BaSrIrGe [No. 160] was studied in r2SCAN+rVV10, where its permittivity at 633 nm (ε1) equals 0.12 and its permittivity at 633 nm (ε2) equals 9.0. Within r2SCAN meta-GGA, Sc$_6$Ge$_2$BiSe$_3$ [No. 12] is found to have a permittivity at 633 nm (ε1) of 5.5 and a permittivity at 633 nm (ε2) of 14.